Simulation summary

We ran HSE06 on C13H8N2O5 in Fdd2 and found that its computed minimum direct band gap is 3.53 eV and its computed electronic band gap Eg with SOC included is 3.42 eV. We ran r²SCAN+rVV10 on BaLaNiTe₃ in Cmcm and found that its conduction-band effective mass along a is 1.4 m_e, its effective mass of electrons along the crystallographic b axis is 1.7 m_e and its electron effective mass along c is 1.9 m_e.